First-principles data

## tetragonal Zr₂AuAg (P4/mmm)
HSE06 hybrid DFT results
remark: doubtful: it includes the strain energy of another functional's geometry
heat of formation: -0.19 eV/atom

## hexagonal Zr₄InC₂S (P-6m2)
DFT (PBEsol) results
heat of formation: -1.15 eV/atom

## BaInGaO4 (Imma)
DFT-LDA results
remark: doubtful: it includes the strain energy of another functional's geometry
heat of formation: -2.17 eV/atom

## tetragonal YCoRuGe₂ (I-4m2)
HSE06 hybrid DFT results
remark: doubtful: it includes the strain energy of another functional's geometry
heat of formation: -0.63 eV/atom

## rhombohedral CaSnO₃ (calcium stannate) (R-3)
HSE06 hybrid DFT results
heat of formation: -2.34 eV/atom

## orthorhombic K₂Au₂ZrTe₄ (C222)
HSE06 hybrid DFT results
heat of formation: -0.87 eV/atom

## rhombohedral Ti₄Bi₃Sb (R3)
DFT-LDA results
remark: doubtful: it includes the strain energy of another functional's geometry
heat of formation: -0.28 eV/atom

## KAu2AsO4 (I-42m)
DFT (PBEsol) results
heat of formation: -0.70 eV/atom

## UBi2O6 (P-3m1)
DFT (PBEsol) results
heat of formation: -2.08 eV/atom

## TiReMoS3Se3 (Cm)
HSE06+D3(BJ) results
remark: doubtful: it includes the strain energy of another functional's geometry
heat of formation: -0.93 eV/atom

## Cs3H2F (Immm)
DFT-LDA results
remark: doubtful: it includes the strain energy of another functional's geometry
heat of formation: -1.11 eV/atom

## tetragonal PdNiP (P4/nmm)
DFT (PBEsol) results
heat of formation: -0.54 eV/atom